DFT results

Within WC, FeMg3S8 [R-3] (remark: doubtful: it includes the strain energy of another functional's geometry) is found to have an energy of formation of -0.84 eV per atom.

Within SevenNet-l3i5 (machine-learned potential), Fe5Mo3 [Im-3m] is found to have a volume of 12.6 Å³ per atom.